Computed values

Compound & Symmetry & Case & Functional & Remark & Result \\
\hline
Pt$_{2}$PdTeSe$_{5}$ & #8 & - & DFT (PBEsol) & - & length of lattice vector a 6.595 Å; lattice parameter b 11.43 Å; unit-cell parameter c 4.884 Å; density 9.191 g cm⁻³; mean NN distance 2.531 Å; cell angle beta (conventional cell) 90.19 degrees \\
YbRuS$_{3}$ & #62 & - & DFT (PBEsol) & doubtful: the cells may be in different spin or electronic states, so their differences needn't come from the stated change & density of states within about 0.4 eV of the Fermi energy 2.214 states/eV per atom \\
TaCoNiPt & F-43m & - & HSE06 hybrid DFT & - & formation energy from the elements -0.1 eV per atom \\
Mn$_{3}$Se$_{4}$ & #227 & - & optPBE-vdW & not the ground state & formation energy from the elements -0.4 eV per atom \\
Ni$_{2}$W$_{2}$Si$_{3}$Ge & #99 & - & MACE-MPA-0 (machine-learned potential) & doubtful: the cell is unstable against strain in DFT & stiffness matrix element C44 32.61 GPa; ν (Hill average) 0.430; longitudinal acoustic velocity (polycrystalline average) 4.890 km s⁻¹; polycrystalline transverse sound velocity 1.713 km s⁻¹; θ$_{D}$ from elastic constants 245.3 K \\
Nb2SeS & Pmm2 & Pmm2 order with 25% unlike pairs & GFN1-xTB (tight binding) & - & density of states within about 0.4 eV of the Fermi energy 1.860 states/eV per atom \\
TiAg & #141 & - & DFT (PBEsol) & - & density of states within about 0.2 eV of the Fermi energy 1.097 states/eV per atom; mean Fermi velocity ⟨v$_{F}$⟩ 2.320 10⁵ m/s; DOS spin polarization near E$_{F}$ 56.76 %; G$_{H}$ 46.39 GPa; E$_{VRH}$ 123.4 GPa; largest single-site spin moment (m$_{max}$) 1.152 Bohr magnetons \\
FePd$_{2}$ & #62 & - & DFT (PBEsol) & - & mean atomic volume 14 A^3/atom \\